Calculated properties

compound; symmetry; system; method; remark; electron band mass [m0]
β-Ge3N4; P63/m; +3% uniaxial strain along [0001]; DFT-PBE; -; 0.20
SnCdBr6; -; atomically thin sheet, on the lattice of ZnSnBr6; PBE+D3(BJ); doubtful; 1.96
Rb2SBr3I3; R3m; -; DFT (LDA); doubtful; 0.20
HfSiC2; P63mc; -; AM05; -; 0.31
SnCdSi2O6; C2/c; -; TPSS; -; 1.74
ZrGeSi2O8; P2/m; -2% biaxial strain in the (100) plane; DFT-PBE; -; 0.74
CdZnC4N4S4; I-4; +2.4% uniaxial strain along [001]; DFT-PBE; doubtful; 5.66
MgCd3S2Se2; Amm2; -; DFT-PBEsol; -; 0.12